DFT results

| crystal | theory | remark | E(substitutional Ge) − E(most stable Ge state there) [eV] | E(Ge_Al + V_Al pair) − E(most stable Ge state there) [eV] | ΔE of the Ge interstitial or interstitialcy vs. the most stable Ge configuration there [eV] |
|---|---|---|---|---|---|
| diffusion of Ge along the boundary of a Σ7 (321)[-111] symmetric tilt bicrystal of fcc Al | PBEsol | the same calculation in r2SCAN missed its lab check | 0.00 | 0.32 | 0.24 |